Relaxed structures from a DFT study of these cases:
- an O vacancy with added NH near the interface of amorphous La2O3 on amorphous SiO2
- an O vacancy near the interface of amorphous La2O3 on amorphous SiO2

They can include metastable forms and reference structures, such as a clean host or a free molecule. Learned potentials proposed many of the starting structures, and made any amorphous part.

A periodic cell (HLa36NO123Si35, charge +2), relaxed in HSE06:
196
Lattice="11 0 0 0 11 0 0 0 26.0342" pbc="T T T"
La 4.964 10.484 0.048
O 4.748 5.787 0.245
O 0.977 8.16 0.34
O 5.79 8.165 0.281
La 1.383 0.875 0.381
O 7.469 10.849 0.616
O 2.771 3.335 0.74
O 10.024 0.447 0.837
La 8.781 3.001 0.77
O 0.19 3.342 0.899
La 10.355 6.42 0.852
O 3.056 10.503 1.057
La 2.83 7.067 1.374
O 6.041 3.188 1.532
O 8.759 4.899 2.219
La 7.335 8.972 2.414
O 5.399 10.652 2.44
O 0.972 6.097 2.544
O 9.501 8.106 2.461
La 6.345 5.276 2.685
O 1.389 1.023 2.927
O 8.638 2.043 2.896
La 2.325 3.943 3.112
O 3.984 5.596 3.136
La 10.183 0.127 3.295
O 2.858 8.35 3.295
La 6.489 1.531 3.362
La 3.163 10.581 3.382
O 6.386 7.45 3.875
La 0.047 7.445 4.206
La 9.399 3.979 4.335
O 8.068 10.237 4.311
O 6.83 3.91 4.434
O 3.476 2.695 4.693
O 0.316 9.684 4.842
O 0.83 4.083 4.926
La 4.114 7.231 4.927
O 10.264 1.718 5.016
O 9.342 6.176 5.529
O 6.243 1.272 5.699
La 1.467 1.796 5.662
O 3.023 10.769 5.942
O 1.691 7.377 6.029
La 7.622 8.374 5.962
La 5.251 3.488 6.123
La 8.586 0.929 6.389
O 3.98 5.487 6.451
O 5.468 8.24 6.656
La 1.65 5.22 6.933
La 1.374 9.493 6.873
La 5.091 10.715 7.294
O 8.763 3.044 7.477
O 7.443 10.336 7.572
O 1.557 2.825 7.735
O 10.613 10.944 7.661
La 8.785 5.616 7.853
O 8.638 7.86 8.04
O 6.352 4.874 8.085
O 5.009 2.006 8.211
O 10.973 5.292 8.588
La 4.841 6.601 8.627
O 3.317 9.187 8.619
O 2.923 5.366 9.066
La 10.572 2.841 9.174
La 7.058 2.867 9.185
La 9.303 9.788 9.184
La 3.188 2.886 9.422
O 4.549 9.307 9.396
O 8.903 1.327 10.016
O 8.623 4.421 10.105
La 1.176 6.011 10.555
O 0.199 8.76 10.57
O 1.119 3.629 10.728
O 2.526 1.137 10.818
La 2.513 9.707 10.942
O 6.053 6.605 10.956
O 3.007 7.377 11.357
O 8.383 9.774 11.406
H 4.834 0.264 11.462
O 6.442 2.413 11.489
O 4.06 3.764 11.568
La 6.33 8.715 11.663
La 7.984 5.298 12.062
La 8.46 1.125 12.206
N 4.855 10.599 12.233
Si 5.338 3.173 12.394
La 1.951 2.545 12.566
O 10.594 6.27 12.641
La 10.195 8.754 12.693
La 4.158 6.083 12.779
O 10.963 1.475 12.986
O 5.979 4.468 13.103
O 1.448 9.719 13.102
O 8.766 3.351 13.206
O 1.85 5.027 13.16
O 8.078 7.579 13.277
O 4.61 2.097 13.415
Si 4.73 0.473 13.676
Si 0.499 5.618 13.829
O 5.628 7.724 13.814
O 9.49 10.686 13.974
O 3.323 0.165 14.434
Si 10.565 0.799 14.418
Si 2.008 10.212 14.524
O 6.052 0.273 14.619
Si 7.068 7.723 14.56
Si 9.378 3.482 14.69
O 10.665 4.491 14.651
O 0.903 6.819 14.899
O 0.853 0.156 15.201
O 9.876 2.037 15.255
O 3.473 6.355 15.393
O 2.441 8.896 15.367
O 7.331 9.112 15.357
O 8.206 4.072 15.65
O 7.362 6.552 15.638
Si 2.175 7.357 15.743
Si 6.68 10.481 15.899
O 5.591 4.759 16.155
Si 7.189 5.115 16.347
Si 4.187 5.418 16.583
O 7.785 0.373 16.674
O 3.071 4.309 16.942
O 5.461 10.171 16.907
O 2.051 7.326 17.354
O 0.96 2.878 17.725
O 4.444 6.418 17.825
O 7.566 5.129 17.934
Si 8.273 1.123 18.02
O 9.879 1.324 18.085
O 7.548 2.561 18.192
Si 2.37 3.519 18.17
Si 3.303 7.429 18.4
O 3.893 8.903 18.537
Si 5.184 9.851 18.459
O 3.415 2.367 18.59
Si 10.737 2.536 18.735
O 9.744 3.815 18.883
Si 8.125 3.922 18.868
O 6.509 9.13 19.096
O 4.843 0.222 19.248
O 7.876 0.301 19.34
O 1.978 4.504 19.404
Si 3.775 1.309 19.753
O 2.837 6.93 19.835
Si 7.613 9.884 20.021
O 2.437 0.545 20.239
O 0.347 2.154 20.195
O 9.055 9.173 20.27
O 7.633 4.06 20.406
Si 2.521 5.517 20.533
Si 1.105 0.999 21.047
O 4.409 2.179 20.972
O 3.883 4.841 21.073
O 0.385 8.202 21.219
O 0.062 10.785 21.156
Si 10.291 9.387 21.321
O 6.848 10.129 21.422
Si 4.421 3.539 21.834
O 1.519 5.913 21.755
Si 7.471 3.822 21.986
Si 1.387 7.466 22.259
O 2.927 8.045 22.289
O 5.895 3.848 22.382
O 1.647 1.536 22.483
O 8.032 2.375 22.5
O 8.158 5.017 22.82
O 9.613 9.383 22.78
Si 6.363 10.044 22.92
O 3.516 3.339 23.172
O 4.823 9.623 23.185
Si 3.912 8.315 23.518
O 6.456 0.497 23.637
Si 2.475 2.184 23.711
O 7.234 8.961 23.74
O 0.871 7.756 23.764
Si 7.603 1.646 23.891
O 4.891 7.107 23.948
Si 8.819 8.687 23.966
O 9.081 7.113 24.102
Si 8.36 5.663 24.281
O 8.863 0.891 24.599
O 1.358 2.962 24.631
O 3.381 1.331 24.744
O 0.988 10.314 24.771
O 7.019 2.689 24.949
O 3.07 8.655 24.877
O 6.941 5.967 25.043
Si 1.37 8.8 24.954
O 9.253 4.847 25.305
Si 5.615 6.841 25.398
O 9.217 9.334 25.392
La 4.906 3.504 25.64
O 1.457 5.473 25.877
Si 8.892 10.856 25.893
Si 1.407 3.898 26.012

A periodic cell (HLa36NO123Si35), relaxed in HSE06:
196
Lattice="11 0 0 0 11 0 0 0 26.0342" pbc="T T T"
Si 1.349 3.867 0.071
La 4.891 10.405 0.104
O 5.687 8.073 0.279
O 0.956 8.151 0.349
La 1.32 0.856 0.471
O 7.399 10.79 0.606
O 9.961 0.402 0.833
La 8.695 2.983 0.77
O 0.091 3.248 0.872
O 2.703 3.329 0.858
La 10.313 6.417 0.907
O 3.005 10.473 1.098
La 2.797 6.959 1.393
O 6.109 3.253 1.542
O 8.777 4.928 2.197
O 9.48 8.175 2.543
La 7.24 8.945 2.496
O 5.367 10.534 2.454
O 0.899 6.066 2.595
O 8.589 2.019 2.841
La 6.463 5.278 2.812
O 1.271 0.895 2.932
O 4.095 5.667 2.932
La 10.046 0.035 3.292
La 6.338 1.504 3.4
La 2.697 3.785 3.351
O 2.756 8.254 3.37
La 3.095 10.57 3.474
O 6.375 7.452 4.038
O 4.12 2.248 4.083
La 9.594 3.851 4.218
La 0.139 7.5 4.202
O 7.917 10.199 4.362
O 6.983 4.037 4.567
O 0.975 3.588 4.909
La 3.99 7.091 4.94
O 0.316 9.764 4.855
O 10.066 1.604 5.044
O 3.548 4.875 5.605
O 10.002 5.747 5.621
O 6.312 1.395 5.727
La 1.16 1.471 5.862
O 2.965 10.69 5.928
La 5.309 3.433 6.146
O 1.784 7.291 6.068
La 7.347 8.528 6.091
La 8.416 0.981 6.488
La 1.422 5.065 6.769
O 5.187 8.174 6.846
La 1.295 9.382 6.968
O 8.716 3.074 7.577
O 7.329 10.272 7.648
O 10.552 0.08 7.656
La 8.801 5.582 7.737
La 4.798 10.533 7.691
O 1.42 2.732 7.789
O 8.818 7.892 7.788
O 6.267 4.957 8.012
O 4.98 2.018 8.275
O 10.905 5.222 8.609
O 2.692 10.071 8.592
O 2.897 5.33 8.838
La 4.8 6.727 8.998
La 9.311 9.783 9.118
La 6.971 2.995 9.231
La 10.476 2.834 9.272
La 3.12 2.877 9.399
O 5.039 9.128 9.78
O 8.74 1.357 10.048
O 8.598 4.524 10.088
La 1.175 6 10.437
O 0.244 8.672 10.455
O 1.156 3.623 10.735
La 2.627 9.711 10.752
O 2.767 1.174 11.005
O 6.075 6.502 11.022
O 3.123 7.266 11.055
O 8.52 9.739 11.347
H 5.199 0.413 11.48
O 6.519 2.744 11.561
O 4.074 3.89 11.579
La 6.396 8.784 11.559
La 7.961 5.282 12.083
La 8.274 1.063 12.215
N 5.659 0.013 12.296
Si 5.331 3.35 12.46
La 2.021 2.575 12.604
O 10.684 6.297 12.604
La 10.267 8.749 12.605
La 4.172 6.182 12.773
O 10.981 1.527 12.858
O 1.538 9.622 12.998
O 8.759 3.329 13.221
O 1.927 5.068 13.204
O 5.908 4.622 13.258
O 8.157 7.559 13.312
O 4.643 2.252 13.493
Si 4.96 0.645 13.684
Si 0.554 5.655 13.814
O 5.655 7.786 13.792
O 9.589 10.693 13.943
O 3.504 0.061 14.135
Si 10.648 0.847 14.29
Si 2.129 10.214 14.358
Si 7.096 7.763 14.529
O 10.688 4.535 14.618
Si 9.422 3.495 14.669
O 6.103 0.498 14.834
O 0.949 6.859 14.902
O 1.04 0.272 14.986
O 9.984 2.057 15.21
O 2.503 8.951 15.323
O 7.332 9.182 15.304
O 3.519 6.405 15.423
O 8.264 4.118 15.651
O 7.347 6.613 15.662
Si 2.22 7.42 15.729
Si 6.717 10.511 15.958
O 5.63 4.778 16.215
Si 7.232 5.157 16.342
Si 4.222 5.451 16.599
O 7.857 0.305 16.788
O 5.481 10.148 16.934
O 3.096 4.341 16.955
O 2.082 7.415 17.343
O 0.991 2.877 17.741
O 7.629 5.163 17.933
O 4.451 6.441 17.858
Si 8.318 1.138 18.082
O 9.924 1.326 18.148
O 7.605 2.588 18.17
Si 2.394 3.541 18.174
Si 3.31 7.457 18.416
Si 5.203 9.868 18.488
O 3.436 2.387 18.598
O 3.919 8.918 18.609
Si 10.778 2.553 18.77
O 9.789 3.836 18.897
Si 8.168 3.948 18.862
O 6.547 9.177 19.11
O 4.855 0.249 19.257
O 7.883 0.386 19.434
O 1.975 4.518 19.404
Si 3.783 1.33 19.768
O 2.807 6.937 19.831
Si 7.622 9.939 20.056
O 0.381 2.184 20.236
O 2.445 0.564 20.253
O 9.064 9.226 20.265
O 7.662 4.06 20.395
Si 2.495 5.532 20.546
O 4.406 2.201 20.983
Si 1.126 1.018 21.09
O 3.841 4.85 21.109
O 0.337 8.213 21.232
O 0.078 10.806 21.188
Si 10.275 9.422 21.346
O 6.839 10.143 21.442
O 1.476 5.929 21.75
Si 4.409 3.553 21.863
Si 7.473 3.82 21.977
O 5.896 3.884 22.339
Si 1.341 7.479 22.271
O 2.867 8.08 22.258
O 1.67 1.539 22.524
O 8.008 2.365 22.491
O 8.169 5.001 22.811
O 9.555 9.424 22.78
Si 6.303 10.088 22.926
O 4.753 9.679 23.114
O 3.534 3.322 23.206
Si 3.871 8.36 23.472
O 6.376 0.548 23.61
Si 2.482 2.183 23.777
O 4.9 7.18 23.831
O 0.835 7.759 23.774
O 7.173 9.023 23.766
Si 7.549 1.658 23.89
O 9 7.13 24.014
Si 8.757 8.704 23.958
Si 8.315 5.675 24.273
O 8.781 0.863 24.602
O 1.379 2.974 24.68
O 3.383 1.328 24.805
O 3.046 8.662 24.846
O 0.964 10.316 24.781
O 6.974 2.721 24.923
O 6.876 5.965 24.991
Si 1.344 8.804 24.975
O 9.206 4.895 25.318
Si 5.522 6.811 25.31
O 9.181 9.307 25.389
La 4.852 3.464 25.744
O 1.358 5.441 25.94
Si 8.825 10.823 25.9
O 4.553 5.742 26.023

A periodic cell (HLa36NO123Si35, charge -1, net moment 1 μB), relaxed in HSE06:
196
Lattice="11 0 0 0 11 0 0 0 26.0342" pbc="T T T"
Si 1.368 3.88 0.053
La 4.911 10.444 0.083
O 5.667 8.106 0.229
O 0.973 8.187 0.308
La 1.339 0.867 0.472
O 7.413 10.8 0.554
O 9.975 0.407 0.811
La 8.72 3.007 0.772
O 0.111 3.252 0.849
O 2.721 3.332 0.835
La 10.34 6.452 0.9
O 3.025 10.478 1.082
La 2.825 7.047 1.392
O 6.124 3.313 1.521
O 8.827 4.939 2.192
O 5.399 10.614 2.415
O 9.466 8.166 2.487
La 7.256 9.008 2.5
O 0.944 6.156 2.571
O 8.601 2.045 2.833
La 6.5 5.36 2.781
O 1.288 0.893 2.913
O 4.126 5.708 2.898
La 10.08 0.048 3.283
La 2.733 3.859 3.339
O 2.878 8.326 3.345
La 6.346 1.588 3.395
La 3.164 10.634 3.47
O 6.39 7.489 4.002
O 4.056 2.209 4.059
La 9.572 3.881 4.241
La 0.087 7.502 4.224
O 7.955 10.211 4.344
O 6.977 4.122 4.523
O 0.253 9.725 4.833
O 0.975 3.699 4.854
La 4.008 7.122 4.94
O 10.145 1.634 5.016
O 3.561 4.895 5.582
O 9.909 5.808 5.615
O 6.438 1.52 5.671
La 1.267 1.56 5.772
O 2.912 10.757 5.931
O 1.771 7.321 6.021
La 7.386 8.472 6.093
La 5.349 3.484 6.187
La 8.5 0.936 6.441
La 1.426 5.124 6.774
O 5.235 8.146 6.804
La 1.327 9.431 6.984
O 8.725 3.011 7.587
O 7.36 10.255 7.55
O 1.44 2.776 7.724
O 10.547 10.965 7.672
La 8.738 5.535 7.798
O 8.695 7.828 7.925
La 4.904 10.477 7.852
O 6.274 4.881 8.032
O 4.943 2.07 8.19
O 10.892 5.256 8.593
O 2.795 9.862 8.647
O 2.875 5.378 8.809
La 4.84 6.708 9.019
La 10.533 2.857 9.248
La 9.241 9.775 9.171
La 6.992 2.799 9.25
La 3.129 2.928 9.36
O 5.207 8.942 9.68
O 8.972 1.326 10.086
O 8.568 4.444 10.097
La 1.152 6.092 10.426
O 0.232 8.601 10.563
O 1.132 3.725 10.744
O 2.518 1.225 10.842
La 2.615 9.747 10.864
O 6.083 6.499 11.099
O 3.132 7.269 11.105
H 5.064 0.178 11.519
O 4.118 3.824 11.528
O 8.571 9.719 11.453
O 6.557 2.631 11.603
La 6.372 8.837 11.575
La 7.937 5.253 12.075
La 8.431 1.074 12.201
N 4.781 10.576 12.304
Si 5.337 3.253 12.446
La 1.981 2.595 12.545
O 10.7 6.256 12.63
La 10.263 8.719 12.688
La 4.207 6.152 12.772
O 0.028 1.496 13.039
O 1.509 9.71 13.117
O 8.798 3.332 13.245
O 5.894 4.517 13.273
O 1.958 5.038 13.259
O 8.166 7.506 13.349
O 4.597 2.119 13.399
Si 4.71 0.5 13.697
Si 0.57 5.616 13.836
O 5.655 7.742 13.844
O 9.505 10.71 14.007
Si 10.588 0.812 14.44
O 3.333 0.2 14.514
Si 2.028 10.224 14.537
O 6.054 0.349 14.64
Si 7.101 7.734 14.551
Si 9.428 3.492 14.704
O 10.717 4.5 14.665
O 0.936 6.828 14.928
O 0.856 0.13 15.239
O 9.922 2.058 15.31
O 7.356 9.15 15.331
O 3.518 6.384 15.436
O 2.474 8.912 15.404
O 8.265 4.129 15.67
O 7.344 6.613 15.715
Si 2.206 7.373 15.758
Si 6.697 10.506 15.869
O 5.634 4.752 16.223
Si 7.229 5.152 16.362
Si 4.227 5.429 16.599
O 7.802 0.388 16.669
O 5.482 10.184 16.892
O 3.099 4.322 16.957
O 2.07 7.33 17.376
O 0.985 2.87 17.734
O 4.469 6.414 17.862
Si 8.29 1.148 17.998
O 7.62 5.167 17.955
O 9.899 1.321 18.113
O 7.587 2.596 18.156
Si 2.384 3.537 18.173
Si 3.324 7.429 18.41
Si 5.195 9.864 18.434
O 3.913 8.907 18.539
O 3.425 2.388 18.614
Si 10.763 2.535 18.746
O 9.783 3.822 18.89
Si 8.163 3.942 18.861
O 6.521 9.15 19.078
O 4.841 0.231 19.229
O 7.852 0.351 19.322
O 1.963 4.529 19.394
Si 3.784 1.313 19.761
O 2.858 6.933 19.847
Si 7.613 9.927 19.996
O 2.447 0.55 20.249
O 0.371 2.161 20.21
O 9.061 9.225 20.21
O 7.662 4.054 20.393
Si 2.509 5.526 20.539
O 4.428 2.169 20.977
Si 1.123 1.007 21.075
O 3.846 4.816 21.085
O 0.325 8.197 21.189
O 0.08 10.79 21.158
Si 10.268 9.412 21.301
O 6.863 10.169 21.395
O 1.495 5.936 21.744
Si 4.418 3.527 21.85
Si 7.477 3.821 21.974
Si 1.343 7.494 22.241
O 2.858 8.118 22.215
O 5.9 3.873 22.332
O 1.662 1.54 22.506
O 8.027 2.372 22.48
O 9.546 9.422 22.731
O 8.167 5.008 22.801
Si 6.316 10.106 22.877
O 4.763 9.704 23.035
O 3.536 3.309 23.185
Si 3.873 8.398 23.422
O 6.392 0.559 23.575
O 0.836 7.792 23.738
O 7.174 9.036 23.723
Si 2.482 2.176 23.763
O 4.895 7.211 23.779
Si 7.565 1.664 23.879
Si 8.756 8.715 23.922
O 8.995 7.141 23.976
Si 8.307 5.693 24.26
O 8.806 0.871 24.569
O 1.389 2.982 24.66
O 0.964 10.353 24.746
O 3.386 1.319 24.783
O 3.052 8.713 24.791
O 6.983 2.719 24.913
Si 1.351 8.843 24.936
O 6.86 5.989 24.957
O 9.195 4.924 25.312
Si 5.505 6.842 25.265
O 9.198 9.32 25.343
La 4.864 3.503 25.738
O 1.374 5.453 25.924
Si 8.846 10.833 25.869
O 4.53 5.776 25.971

A periodic cell (HLa36NO123Si35, charge -2), relaxed in HSE06:
196
Lattice="11 0 0 0 11 0 0 0 26.0342" pbc="T T T"
O 1.333 5.444 0.03
Si 1.381 3.869 0.11
O 0.964 8.236 0.221
O 5.555 8.162 0.168
La 1.238 0.796 0.431
O 7.341 10.739 0.442
O 9.88 0.388 0.833
La 8.748 3.084 0.849
O 0.129 3.158 0.846
O 2.738 3.331 0.895
La 10.373 6.588 0.993
O 2.966 10.375 0.974
La 2.887 7.312 1.398
O 6.19 3.447 1.546
O 5.347 10.898 2.224
O 8.931 4.977 2.344
O 9.334 8.282 2.486
La 7.082 9.11 2.455
O 1.027 6.471 2.626
O 1.144 0.638 2.787
O 8.625 2.111 2.903
La 6.545 5.473 2.854
O 4.175 5.852 2.864
La 2.676 4.212 3.346
O 3.267 8.522 3.299
La 3.216 10.783 3.327
La 9.985 10.979 3.318
La 6.415 1.654 3.454
O 7.708 10.546 4.03
O 6.395 7.555 4.064
O 3.636 2.285 4.225
La 9.443 3.877 4.411
La 10.782 7.409 4.423
O 6.832 4.093 4.502
O 0.826 4.106 4.817
O 10.317 1.642 4.995
La 4.055 7.288 5.016
O 10.207 9.431 5.309
La 1.525 1.816 5.534
O 3.603 5.03 5.569
O 9.295 6.05 5.629
O 2.414 10.699 5.617
O 6.51 1.602 5.716
O 1.626 7.434 6.024
La 7.612 8.287 6.118
La 5.331 3.489 6.278
La 8.636 0.826 6.376
La 1.57 5.217 6.895
O 5.355 8.098 6.871
La 1.165 9.57 7.088
O 7.501 10.165 7.416
O 1.634 2.796 7.608
O 8.823 2.907 7.596
O 10.499 0.157 7.953
La 8.701 5.469 8.017
La 5.13 10.343 8.046
O 6.267 4.737 8.078
O 8.458 7.718 8.237
O 5.023 1.927 8.256
O 10.938 5.198 8.568
O 2.838 9.947 8.561
O 2.958 5.312 8.81
La 10.669 2.569 9.099
La 4.905 6.617 9.099
La 7.086 2.608 9.293
La 9.117 9.78 9.313
La 3.207 2.837 9.371
O 5.08 8.848 9.774
H 6.722 10.991 9.826
O 9.042 1.351 10.215
O 8.485 4.417 10.167
La 1.116 5.977 10.488
O 0.04 8.51 10.55
O 1.147 3.618 10.695
O 2.484 1.163 10.799
La 2.794 9.733 10.877
O 3.075 7.142 11.124
O 6.054 6.467 11.177
O 4.144 3.751 11.495
O 6.571 2.498 11.615
O 8.547 9.795 11.592
La 6.328 8.899 11.676
La 7.916 5.237 12.131
La 8.489 1.092 12.334
N 4.679 10.329 12.338
Si 5.337 3.139 12.428
La 1.993 2.509 12.524
O 10.693 6.181 12.65
La 10.283 8.694 12.696
La 4.23 6.089 12.779
O 0.024 1.479 13.122
O 1.51 9.725 13.102
O 4.566 1.996 13.32
O 8.808 3.339 13.339
O 5.886 4.398 13.274
O 1.946 4.951 13.254
O 8.218 7.493 13.406
Si 4.678 0.352 13.609
Si 0.581 5.56 13.85
O 5.705 7.606 13.923
O 9.517 10.688 14.107
O 3.318 0.224 14.543
Si 10.613 0.777 14.525
Si 2.053 10.208 14.526
O 6.065 0.296 14.567
Si 7.15 7.697 14.604
O 10.744 4.487 14.748
Si 9.463 3.476 14.786
O 0.969 6.801 14.9
O 0.877 0.068 15.295
O 9.958 2.04 15.387
O 3.535 6.338 15.427
O 2.519 8.876 15.363
O 7.353 9.127 15.38
Si 2.235 7.348 15.727
O 8.312 4.097 15.778
O 7.447 6.6 15.784
Si 6.694 10.515 15.833
O 5.683 4.754 16.239
Si 7.275 5.148 16.422
O 7.787 0.44 16.62
Si 4.261 5.41 16.592
O 5.493 10.229 16.895
O 3.149 4.287 16.958
O 2.086 7.313 17.347
O 1.006 2.845 17.72
O 4.49 6.41 17.846
Si 8.287 1.163 17.964
O 7.628 5.179 18.025
O 9.897 1.318 18.114
O 7.597 2.61 18.192
Si 2.406 3.51 18.158
Si 3.338 7.423 18.378
Si 5.199 9.865 18.421
O 3.917 8.904 18.506
O 3.432 2.361 18.628
Si 10.779 2.525 18.732
O 9.813 3.821 18.885
Si 8.194 3.944 18.898
O 6.51 9.133 19.08
O 4.843 0.208 19.256
O 7.834 0.337 19.262
O 1.975 4.514 19.366
Si 3.798 1.301 19.784
O 2.872 6.919 19.812
Si 7.615 9.93 19.963
O 0.388 2.158 20.198
O 9.071 9.24 20.167
O 2.464 0.546 20.293
O 7.734 4.063 20.441
Si 2.519 5.515 20.504
O 4.454 2.169 20.987
Si 1.129 1.019 21.09
O 3.848 4.807 21.07
O 0.319 8.202 21.122
O 0.086 10.8 21.163
Si 10.268 9.42 21.267
O 6.906 10.215 21.374
O 1.49 5.933 21.692
Si 4.434 3.534 21.851
Si 7.497 3.82 22.012
O 2.847 8.132 22.127
Si 1.339 7.496 22.168
O 5.912 3.905 22.322
O 1.647 1.588 22.515
O 8.011 2.358 22.502
O 9.539 9.408 22.689
Si 6.32 10.128 22.839
O 8.189 4.962 22.891
O 4.763 9.719 22.933
O 3.56 3.32 23.189
Si 3.863 8.422 23.33
O 6.364 0.568 23.57
O 4.878 7.236 23.706
O 0.829 7.781 23.665
O 7.165 9.052 23.688
Si 2.488 2.209 23.772
Si 7.548 1.66 23.905
O 8.968 7.146 23.927
Si 8.746 8.719 23.887
Si 8.283 5.727 24.315
O 8.8 0.849 24.543
O 0.909 10.363 24.628
O 1.427 3.038 24.677
O 3.026 8.761 24.678
O 3.372 1.313 24.771
Si 1.332 8.864 24.835
O 6.976 2.706 24.955
O 6.812 6.039 24.955
Si 5.439 6.884 25.218
O 9.205 9.311 25.307
O 9.148 5.032 25.438
La 4.873 3.573 25.822
Si 8.8 10.81 25.842
O 4.444 5.829 25.904
La 4.856 10.547 25.983

A periodic cell (HLa36NO123Si35, charge +1, net moment 1 μB), relaxed in HSE06:
196
Lattice="11 0 0 0 11 0 0 0 26.0342" pbc="T T T"
O 4.54 5.776 0.001
Si 1.351 3.872 0.085
La 4.916 10.446 0.052
O 5.679 8.108 0.278
O 0.965 8.176 0.324
La 1.326 0.852 0.469
O 7.402 10.797 0.576
O 9.96 0.414 0.838
La 8.719 2.985 0.766
O 0.108 3.246 0.909
O 2.718 3.341 0.855
La 10.338 6.453 0.887
O 3.045 10.498 1.107
La 2.812 7.039 1.391
O 6.071 3.283 1.556
O 8.804 4.96 2.2
O 5.409 10.595 2.45
La 7.243 9.003 2.489
O 0.918 6.159 2.585
O 9.515 8.318 2.591
La 6.483 5.316 2.773
O 8.583 2.022 2.852
O 4.125 5.729 2.933
O 1.26 0.83 2.966
La 10.046 0.017 3.288
La 2.752 3.849 3.316
La 6.326 1.584 3.407
O 2.824 8.322 3.387
La 3.184 10.624 3.44
O 6.43 7.465 4.01
O 3.993 2.151 4.075
La 9.624 3.885 4.195
La 0.141 7.543 4.225
O 7.936 10.236 4.409
O 6.922 4.004 4.527
O 0.983 3.675 4.814
La 4.048 7.127 4.932
O 10.112 1.637 5.04
O 0.287 9.777 5.014
O 3.577 4.908 5.6
O 9.973 5.787 5.619
La 1.263 1.51 5.688
O 6.263 1.369 5.776
O 1.798 7.346 6.061
La 7.476 8.48 6.064
O 2.989 10.727 6.099
La 5.338 3.497 6.197
La 8.421 0.981 6.416
La 1.421 5.106 6.721
O 5.339 8.179 6.788
La 1.373 9.396 7.027
O 1.565 2.762 7.63
O 8.72 3.049 7.599
O 7.39 10.287 7.619
La 4.962 10.611 7.559
O 10.673 0.22 7.817
La 8.807 5.593 7.801
O 8.906 7.911 7.852
O 6.211 4.909 8.005
O 5.037 1.982 8.304
O 10.904 5.152 8.572
O 3.124 9.19 8.623
O 2.867 5.386 8.83
La 10.614 2.627 9.048
La 4.68 6.876 8.966
La 9.333 9.841 9.168
La 3.183 2.943 9.312
La 7.017 2.996 9.272
O 5.016 9.289 9.702
O 8.873 1.376 10.063
O 8.445 4.656 10.123
La 1.151 5.938 10.424
O 0.217 8.844 10.534
O 1.135 3.607 10.646
O 2.535 1.141 10.728
La 2.584 9.734 10.891
O 6 6.66 11.043
O 3.095 7.268 11.111
O 8.446 9.807 11.387
H 4.855 0.292 11.521
O 4.1 3.786 11.493
O 6.452 2.402 11.572
La 6.338 8.843 11.668
La 7.977 5.387 12.126
La 8.476 1.166 12.231
N 4.808 10.649 12.309
Si 5.324 3.201 12.401
La 1.97 2.547 12.474
O 10.617 6.3 12.601
La 4.187 6.126 12.748
La 10.239 8.794 12.658
O 0.005 1.484 13.003
O 5.943 4.498 13.124
O 1.872 5.042 13.097
O 1.516 9.719 13.102
O 8.789 3.392 13.21
O 8.121 7.644 13.325
O 4.543 2.16 13.429
Si 4.703 0.543 13.73
Si 0.53 5.639 13.777
O 5.638 7.751 13.829
O 9.501 10.711 13.981
Si 10.584 0.814 14.429
O 3.321 0.207 14.517
Si 2.029 10.219 14.538
O 10.704 4.523 14.626
Si 7.075 7.779 14.573
O 6.045 0.379 14.656
Si 9.415 3.519 14.685
O 0.946 6.835 14.854
O 0.846 0.128 15.218
O 9.904 2.07 15.256
O 3.496 6.349 15.391
O 2.476 8.899 15.377
O 7.299 9.177 15.37
O 8.254 4.135 15.652
O 7.365 6.607 15.661
Si 2.201 7.357 15.729
Si 6.669 10.551 15.913
O 5.628 4.772 16.169
Si 7.219 5.161 16.354
Si 4.213 5.419 16.582
O 7.796 0.422 16.68
O 5.45 10.253 16.925
O 3.101 4.304 16.951
O 2.06 7.311 17.341
O 0.962 2.893 17.74
O 4.458 6.424 17.823
O 7.596 5.178 17.943
Si 8.272 1.169 18.029
O 9.878 1.354 18.119
O 7.559 2.614 18.184
Si 2.376 3.533 18.176
Si 3.31 7.43 18.388
O 3.889 8.911 18.508
Si 5.166 9.88 18.462
O 3.402 2.372 18.617
Si 10.742 2.566 18.761
O 9.756 3.851 18.901
Si 8.137 3.965 18.878
O 6.497 9.16 19.085
O 4.807 0.223 19.287
O 7.836 0.352 19.338
O 1.973 4.533 19.393
Si 3.747 1.317 19.788
O 2.852 6.94 19.828
Si 7.594 9.926 20.01
O 0.347 2.192 20.225
O 9.043 9.226 20.233
O 2.407 0.561 20.275
O 7.633 4.086 20.411
Si 2.503 5.54 20.536
O 4.382 2.188 21.001
Si 1.084 1.031 21.093
O 3.836 4.842 21.11
O 0.341 8.236 21.199
O 0.029 10.826 21.186
Si 10.254 9.425 21.316
O 6.843 10.158 21.413
O 1.48 5.953 21.732
Si 4.391 3.545 21.87
Si 7.452 3.835 21.991
Si 1.345 7.505 22.241
O 2.873 8.102 22.241
O 5.875 3.869 22.367
O 1.626 1.56 22.529
O 8.009 2.386 22.499
O 8.138 5.017 22.833
O 9.547 9.399 22.756
Si 6.317 10.094 22.9
O 4.766 9.695 23.104
O 3.507 3.33 23.213
Si 3.877 8.377 23.455
O 6.397 0.547 23.606
O 0.837 7.789 23.747
O 7.176 9.023 23.749
Si 2.456 2.188 23.776
O 4.901 7.196 23.832
Si 7.559 1.667 23.891
Si 8.757 8.704 23.948
O 9.002 7.13 24.052
Si 8.304 5.68 24.295
O 8.803 0.887 24.599
O 1.362 2.973 24.701
O 3.366 1.329 24.798
O 3.049 8.693 24.827
O 0.966 10.344 24.778
O 6.976 2.712 24.943
Si 1.347 8.828 24.945
O 6.868 5.974 25.025
O 9.202 4.897 25.336
Si 5.516 6.838 25.315
O 9.194 9.323 25.372
La 4.853 3.501 25.71
Si 8.836 10.835 25.885
O 1.348 5.448 25.96
